{"compound": "NaLiNb2O6", "space_group": "R3", "method": "DFT (PBE)", "remark": "doubtful: it includes the strain energy of another functional's geometry", "alloy formation enthalpy from the R3c parent compounds LiNbO3 and NaNbO3 [meV per atom]": 16.25}